Calculated properties

When a (411)-oriented Ga<sub>3</sub>Ta<sub>5</sub> surface (I4/mcm) is calculated with r2SCAN, the electron work function is 4.29 eV.